the gas-phase dissociative ionization e⁻ + styrene → Ph⁺ + C2H3 + 2 e⁻ was studied in B2GP-PLYP-D3(BJ)//ωB97X-D3(BJ) (remark: this method's mean absolute error is over its lab check's limit), where its 0 K thermochemical threshold energy equals 13.12 eV. Within HSE06, Zr_Si in 4H-silicon carbide in P63mc (Wyckoff site 2a, coordination number 4 with C ligands, mean distance 1.88 Å, each chemical potential equal to the energy per atom of the pure element) (remark: a hybrid suits this metal reservoir poorly; not checked against measurements) is found to have a defect formation energy E^f for a mid-gap Fermi level of 1.93 eV, a thermodynamically stable charge state at E_F = E_VBM + E_g/2 of 0.00 e and a ΔE_f(q = 0) with the Fermi energy at the VBM of 1.93 eV. Within r2SCAN, interstitial N in monoclinic ZrO2 in P21/c (charge +2, C1 symmetry) is found to have an average distance between the defect N atom and 2 neighboring O atoms of 1.367 Å and a total spin magnetic moment of 1 Bohr magnetons. A Hf atom (bonded to 4 Cl, and to 2 F of the surface) of intact adsorbed HfCl4 on fluorinated monoclinic HfO2(-111) surface (18.3 F/nm²) (surface coverage 0.76 nm⁻²) was studied in r²SCAN on r²SCAN+rVV10 geometries (remark: the surface is metastable, as it has a lower form; partly dissociated, with a bond stretched by over 18%; a bond of the surface opens), where its ground-state q_Bader(Hf) equals 2.44 e, its Hf Bader charge (core-hole state, incl. hole charge) equals 2.49 e and its change in adsorbate Bader electron population from the ground state to the core-hole state (overestimates electron transfer) equals 0.18. EtOH adsorbed on hydroxylated wurtzite ZnO(0001), with 5.6 bridging OH per nm² (coverage 0.92 per nm², intact) was studied in ωB97M-V//r²SCAN+rVV10 (remark: not checked against measurements; the slab has an unscreened polarization field; at best metastable, as a reacted form is lower in r2SCAN+rVV10; a bond of the surface opens), where its E_ads (negative for stable adsorption) equals -1.11 eV. The reaction Si-H* + SiH4 → Si-SiH3* + H2 on H-terminated Si(100)-(2×1), one H per surface dimer atom (1.18 nm² supercell, gas pressure 10 Pa) was studied in transition-state theory on r²SCAN+rVV10 (remark: this method missed its lab check on sticking probabilities; with estimated vibrations), where its log10 of the pre-exponential factor for the reaction from the adsorbed state in s⁻¹ at 250 °C equals 11.7 and its log k (base 10, k in s⁻¹) for the surface reaction from the adsorbed state at 250 °C equals -11.4. An unsupported Ø 1.65 nm nanowire with [110] axial orientation, made of tungsten disilicide in I4/mmm (modeled as a periodic W24Si48 cell of 72 atoms) was studied in RPBE on rescaled r²SCAN geometries (remark: this method missed its lab check on elements' work functions), where its workfunction ϕ equals 4.35 eV. O vacancy in the vicinity of the a-InGaZnO4/a-SiO2 interface (2.2 Å into the amorphous InGaZnO4 from interface 1, total charge 0, reaction: the O vacancy + H2 → 2 H on its cations) was studied in r²SCAN + harmonic transition-state theory (remark: one path at one site in one model; may include a change elsewhere in the stack; only H's modes are counted; no tunnelling; not checked against measurements), where its forward kinetic isotope effect, k_H/k_D, at 125 °C equals 3.4, its forward kinetic isotope effect, k_H/k_D, at 400 °C equals 2.5, its reverse-rate isotope ratio, H over D, at T = 125 °C equals 1.9 and its reverse-rate isotope ratio, H over D, at T = 400 °C equals 1.6. the reaction Ru(EtCp)2* → Ru(cyclo[C(CHCH3)CHCHCHCH])(EtCp)* + H* on Ru(0001) precovered with 7.5 O per nm² (cell cross-section 1.59 nm^2) was studied in harmonic transition-state theory on optB88-vdW//rev-vdW-DF2 (remark: the same calculation in rev-vdW-DF2 missed its lab check on clean surfaces' barriers; the barrier may be too high, as the path starts above the reactants' lowest state; may be too fast, as any rise to the separated fragments isn't counted), where its log10 of the forward rate coefficient in s⁻¹ at 200 °C equals 4.6, its log10 of the forward rate coefficient in s⁻¹ at 300 °C equals 6.1 and its log10 of the forward rate coefficient in s⁻¹ at 400 °C equals 7.1. Rh on Ga's site in ZnInGaO4 in R3m (in the growth that favours it most, with chemical potentials relative to the elements of -0.73 eV for Rh and -3.76 eV for Ga) was studied in r²SCAN with HSE06 band edges (remark: not checked against measurements), where its ΔE_f(q = +2) with the Fermi energy at the VBM equals -0.45 eV, its ΔE_f(q = +1) with the Fermi energy at the VBM equals 0.26 eV, its ΔE_f(q = 0) with the Fermi energy at the VBM equals 1.72 eV, its ΔE_f(q = -1) with the Fermi energy at the VBM equals 4.60 eV and its defect formation energy E^f for a mid-gap Fermi level equals 1.72 eV. Ta(HBr)(NH2)Br adsorbed on N-terminated ε-TaN(10-11) was studied in r²SCAN+rVV10//rev-vdW-DF2 (remark: the same calculation in rev-vdW-DF2 missed its lab check), where its formation energy w.r.t. Ta(s) + HBr(g) + NH3(g) + H2(g) equals -4.02 eV. An O atom (bonded to 2 In and 2 Zn; 2.68 Å from the defect) at an O vacancy (charge 0; the missing O was bonded to 2 In and 1 Zn; nearest metals In at 1.7 Å, Zn at 2.0 Å, In at 2.2 Å, In at 3.1 Å and Zn at 3.8 Å) in non-crystalline In-Zn oxide of metal composition In:Zn = 1:1 was studied in r2SCAN (remark: not checked against measurements; a learned potential made the glass; with the core hole its sign may differ), where its initial-state O 1s core-level binding energy shift relative to the O average in the defect-free film equals -0.22 eV and its initial-state ΔBE(O 1s) vs. the same atom without the defect equals 0.23 eV.